First-principles data

formula  case  method  remark  solute binding energy relative to a substitutional site in bulk Ru, negative if bound [eV]
Cl atom at the [1-100]-axis symmetric tilt grain boundary on the (11-22) plane of hcp Ru  most stable interstitial site, solute coverage of 1 atom per 0.95 nm²  r²SCAN  this method missed its lab check  0.68